## Pr2Sn2O7 [Fd-3m]
HSE06 results
remark: 4f levels left out
theoretical direct band gap: 4.46 eV
theoretical electronic band gap E_g with SOC included: 4.45 eV

## Ca2CuZn2P3 [P63/mmc], (11-20) surface, slab: large
the study of adsorption in HSE06 (starting from r2SCAN's structures) results
energy of adsorption of CO from the Heyd–Scuseria–Ernzerhof (HSE06) functional: -0.76 eV

## Rb2NiAuO4 [Amm2]
r2SCAN results
shear modulus: 15 GPa
E: 39 GPa

## Pb1 Sn1 Te2 (210) [#123]
r2SCAN results
surface energy: 0.2 J m⁻²